Calculated properties

[PBEsol + dilute-defect thermodynamics] Mo3Si (Pm-3n), 0.2 at.% excess Si (remark: the same calculation in r2SCAN missed its lab check on diffusion in compounds): apparent activation energy for diffusion by the Mo vacancy mechanism at 300 °C, including vacancy formation and migration = 3.02 eV, apparent activation energy for diffusion by the Si vacancy mechanism at 300 °C, including vacancy formation and migration = 8.85 eV, effective activation energy for diffusion via the Mo antisite-vacancy pair at 300 °C (formation + migration) = 11.92 eV, effective activation energy for diffusion via the Si antisite-vacancy pair at 300 °C (formation + migration) = 3.19 eV, effective activation energy for divacancy-mediated diffusion at 300 °C (formation + migration) = 7.99 eV, Q_eff (300 °C, Mo interstitial, formation + migration) = 8.75 eV
[RPBE + dilute-defect thermodynamics] Mo5Si3 (I4/mcm), 0.2 at.% excess Mo (remark: the same calculation in r2SCAN missed its lab check on diffusion in compounds; a lower path may exist): Q_eff(V_Mo, ⟂ c, 300 °C) = E_f + E_m = 5.66 eV, Q_eff(V_Si, ⟂ c, 300 °C) = E_f + E_m = 6.04 eV, effective activation energy for diffusion in the basal plane via the Mo antisite-vacancy pair at 300 °C (formation + migration) = 4.50 eV, effective activation energy for diffusion in the basal plane via the Si antisite-vacancy pair at 300 °C (formation + migration) = 7.98 eV, Q_2V,eff (⟂ c, 300 °C), E_f,2V + E_m,2V = 4.87 eV